DFT results

PET-OMAD-S (machine-learned potential) run on Ga5AlN4P2 (R3) (remark: without LO-TO splitting) finished: highest-frequency Γ mode without LO–TO splitting = 621 cm-1
PET-MAD-S 1.6 (machine-learned potential) run on Tl3Ga5C6 (Pm, #6) (remark: without LO-TO splitting) finished: highest-frequency Γ mode without LO–TO splitting = 655 cm-1
WC run on Ag5FCl4 (I4/mmm, #139) (remark: without LO-TO splitting) finished: highest-frequency Γ mode without LO–TO splitting = 272 cm-1
GGA-PBEsol run on Ba2UCu2S5 (C2/m, #12) (remark: without LO-TO splitting) finished: highest-frequency Γ mode without LO–TO splitting = 350 cm-1
PET-OMat-S (machine-learned potential) run on Mn4NiAl5 (P4/mmm, #123) (remark: without LO-TO splitting) finished: highest-frequency Γ mode without LO–TO splitting = 334 cm-1
GGA-PBEsol run on Sn2TeO5 (P-421c) (remark: without LO-TO splitting) finished: highest-frequency Γ mode without LO–TO splitting = 723 cm-1
GGA-PBEsol run on Sr2Ni3ZnGe4 (P-4m2, #115) (remark: without LO-TO splitting) finished: highest-frequency Γ mode without LO–TO splitting = 241 cm-1
PET-OMat-S (machine-learned potential) run on Ni7Sb (Fm-3m, #225) (remark: without LO-TO splitting) finished: highest-frequency Γ mode without LO–TO splitting = 303 cm-1